DFT results

formula; symmetry; method; remark; ΔH_mix relative to K2NiCl5 (I4mm) and Cs2NiCl5 (I4mm) [meV/atom]
CsKNiCl5; Imm2; DFT-LDA; doubtful: the cell and its end members may not have kept one structure; 13.55